According to r²SCAN+rVV10, hexafluoroacetylacetone (enol) adsorbed on TiN(111), with a full layer of O in the places of the next N (coverage 1.08 per nm², intact) (remark: an idealized termination; a bond of the surface opens) has a Bader charge on the adsorbate (net, positive for electron loss) of -0.70 e and a work function shift upon adsorption of 0.09 eV.

At the rev-vdW-DF2 level, MoCp2 adsorbed on Mo/Si-terminated tetragonal MoSi2(110) shows a Bader charge on the adsorbate (net) of -0.20 e, a ΔΦ upon adsorption (1 adsorbate per 1.61 nm²) of -0.54 eV and a highest harmonic vibrational frequency of the adsorbate of 3166 cm-1.

According to rev-vdW-DF2, B2 adsorbed on Ru(10-15) (remark: some starts fell apart, so it may be short-lived) has a Bader charge on the adsorbate (net) of -0.16 e, a ΔΦ upon adsorption (1 adsorbate per 1.35 nm²) of 0.09 eV and a highest harmonic vibrational frequency of the adsorbate of 1012 cm-1.

At the rev-vdW-DF2 level, CH3NH on Ni-terminated δ-Ni2Si(100), axes b < a < c shows a Bader charge on the adsorbate (net) of -0.61 e, a ΔΦ upon adsorption (1 adsorbate per 1.05 nm²) of -0.53 eV and a highest harmonic vibrational frequency of the adsorbate of 3363 cm-1.

According to rev-vdW-DF2, CH2CCCHCHC(ads) on Rh(211) has a Bader charge on the adsorbate (net) of -0.68 e, a ΔΦ upon adsorption (1 adsorbate per 1.07 nm²) of -0.58 eV and a highest harmonic vibrational frequency of the adsorbate of 3070 cm-1.

According to r²SCAN+rVV10, RuCp2 adsorbed on amorphous SiO2 with 4.1 F per nm² (associative (non-dissociative) adsorption at 0.69 nm⁻²) (remark: one small patch, and a learned potential made the glass; the surface is metastable, as it has a lower form) has a Bader charge on the adsorbate (net, positive for electron loss) of 0.03 e and a vacuum energy level shift on adsorption of -0.13 eV.

According to r²SCAN+rVV10, CO2 adsorbed on the Mo(110)(2×1)-O surface with O in threefold hollows at 1/2 ML (associative (non-dissociative) adsorption at 0.89 nm⁻²) has a Bader charge on the adsorbate (net, positive for electron loss) of -1.16 e and a work function shift upon adsorption of 0.45 eV.

According to r²SCAN+rVV10, HF on clean amorphous Al2O3 (associative (non-dissociative) adsorption at 0.90 nm⁻²) (remark: one small patch, and a learned potential made the glass; at best metastable, as a reacted form is lower in r2SCAN+rVV10) has a Bader charge on the adsorbate (net, positive for electron loss) of -0.08 e and a vacuum energy level shift on adsorption of -0.03 eV.

At the rev-vdW-DF2 level, adsorbed MoO(OH) on Si-terminated Mo3Si(110) shows a Bader charge on the adsorbate (net) of -1.21 e, a ΔΦ upon adsorption (1 adsorbate per 1.35 nm²) of -0.06 eV and a highest harmonic vibrational frequency of the adsorbate of 3561 cm-1.

According to r²SCAN+rVV10, pyrrole adsorbed on amorphous HfO2 with 6.7 OH per nm² (associative (non-dissociative) adsorption at 0.84 nm⁻²) (remark: one small patch, and a learned potential made the glass) has a Bader charge on the adsorbate (net, positive for electron loss) of 0.04 e and a vacuum energy level shift on adsorption of -0.16 eV.

At the rev-vdW-DF2 level, adsorbed TaCl2 on Al-terminated Al3Ta(110) shows a Bader charge on the adsorbate (net) of -0.47 e, a ΔΦ upon adsorption (1 adsorbate per 1.4 nm²) of 0.61 eV and a highest harmonic vibrational frequency of the adsorbate of 327 cm-1.

At the rev-vdW-DF2 level, NH adsorbed on the Ir(211) surface with 9.1 preadsorbed NH per nm² (lateral cell area: 1.09 nm²) shows a Bader charge on the adsorbate (net) of -0.52 e, an adsorbate-induced work function change of 0.04 eV and a highest harmonic vibrational frequency of the adsorbate of 3315 cm-1.